DFT results

Q: What does DFT-PBE give for a sheet of WSe2?
A: The ionization potential is 5.10 eV.

Q: What does DFT-PBEsol give for Mg2BaP2 [P-3m1]?
A: The computed min. direct gap is 1.683 eV.

Q: What does DFT-PBE give for LuLaS3 [P2_1/m] (remark: doubtful)?
A: The conventional unit cell angle β is 95.33 °.

Q: What does DFT-PBEsol give for wurtzite zinc sulfide (uniaxially strained by +1.5% along [0001])?
A: The mean strain normal to the load axis is -0.363 %.